Simulation summary

At the DFT-HSE06 level, PbTb₂I₂ (P3̄m1, #164) (remark: 4f levels left out) shows a calculated band gap of 0.24 eV.
According to DFT-r2SCAN, Co₅Ni₃Pt₇ (I4mm, #107) has a ρ of 15.54 g/cc, a ΔE vs. competing phases of 17 meV per atom, a cohesive energy (E_coh) of 5.28 eV atom⁻¹ and a density of states at the Fermi level of 0.89 per eV per atom.
At the r2SCAN+rVV10 level, KW₃Te₃ (R3̄, #148) shows a bulk modulus of 50 GPa.
At the DFT-r2SCAN level, V48Ga15BC15N (P1) shows a net spin moment of 0.00 μ_B/atom.